Fe substituting for In close to the interface between amorphous Al2O3 and bixbyite In2O3(001), distance to interface 1: 3.7 Å, bixbyite In2O3 side by DFT-r2SCAN (remark: one site in one model; the same calculation in HSE06 missed its lab check) → transition level above valence band of bixbyite In2O3 (+1/0) 0.48 eV